Calculations on copper(II) tantalate in C2/m with r2SCAN shifted to the HSE06 gap yield a refractive index at long wavelengths of 2.02, an electronic permittivity of 4.09, a refractive index at 589 nm of 2.06, a birefringence at long wavelengths of 0.152, a birefringence at 589 nm of 0.160 and a Abbe number of 34.
With r2SCAN meta-GGA, we obtain for Mg2WRh3 in P4/mmm a reflectance (450 nm) of 53 %, a reflectance (550 nm) of 58 %, a reflectance (633 nm) of 64 % and a reflectance (650 nm) of 64 %.
With r2SCAN meta-GGA, we obtain for Hf2TiAlN in P4/mmm a mean Bader basin volume (Hf) of 16.4 Å³, a mean Bader basin volume (Ti) of 12.3 Å³, a mean Bader basin volume (Al) of 22.8 Å³ and a mean Bader basin volume (N) of 11.5 Å³.
Calculations on PuOs4P12 in Im-3 with r2SCAN meta-GGA yield a states at Fermi level with spin-orbit coupling of 0.12 per eV per atom.
Calculations on Sc2Zr4Ge3C3 in C2/c with r2SCAN meta-GGA yield an electrons per atom (filled shells, C 2p) of 3.3 and a band centre from the Fermi level (filled shells, C 2p) of -2.95 eV.
Calculations on Sc8Al in I4/mmm with r2SCAN meta-GGA yield a resistivity times mean free path along worst axis of 33.1 ×10⁻¹⁶ Ω m².
With r2SCAN meta-GGA, we obtain for Rh3Ge in I4/mcm a unscreened plasma energy of free electrons of 2.93 eV, a lowest plasmon of 17.17 eV, a plasmonic quality −ε1/ε2 at 633 nm of 0.13, a sunlight absorbed by an opaque piece of 35 %, a daylight through a 10 nm film of 13 % and a width of hyperbolic range of 0.00 eV.
Calculations on Sc2Ti2O7 in C2/m with r2SCAN meta-GGA yield a mean Bader basin volume (Sc) of 8.8 Å³, a mean Bader basin volume (Ti) of 7.6 Å³ and a mean Bader basin volume (O) of 15.9 Å³.
Calculations on Sr2Pd6AlP in R-3m with r2SCAN meta-GGA yield an absorption of a small sphere in water (400 to 700 nm) of 19 μm²/μm³ and an absorption of a small sphere in water (700 to 1350 nm) of 5.4 μm²/μm³.
With r2SCAN meta-GGA, we obtain for Mn5Ni8Sn3 in R-3m a nearest neighbours (Mn–Ni) of 2.49 Å and a nearest neighbours (Ni–Sn) of 2.59 Å.
With r2SCAN meta-GGA, we obtain for AgBSe2 in P21 an electron density of states mass of 1.4 m_e, an effective density of conduction states at 300 K of 4.1e+19 per cm³, a distance to the next conduction band of 1.65 eV, a hole mass of 0.63 m_e, a hole density of states mass of 1.0 m_e and an effective density of valence states at 300 K of 2.5e+19 per cm³.
With r2SCAN meta-GGA, we obtain for LaCuIn4 in Cmcm a field gradient Vzz (La) of 4.11 ×10²¹ V/m², a field gradient's asymmetry (La) of 0.79, a quadrupole coupling size (La) of 20.5 MHz, a highest NQR line (La) of 4.09 MHz, a field gradient Vzz (Cu) of -0.57 ×10²¹ V/m² and a field gradient's asymmetry (Cu) of 0.79.
Calculations on Pt12Ga3Sb in P4/mmm with r2SCAN meta-GGA yield a formation energy of -0.4 eV per atom.
Calculations on LaCu5Zn7 in Imm2 with r2SCAN meta-GGA yield a states at the Fermi level of 0.48 per eV per atom.
Calculations on K3NaPu2O6 in C2/c with HSE06 hybrid DFT yield a computed least direct gap of 2.96 eV.
Calculations on zinc selenite in Pbca with r2SCAN meta-GGA yield an elastic constant (C44) of 12.2 GPa, an elastic constant (C55) of 24.4 GPa and an elastic constant (C66) of 53.7 GPa.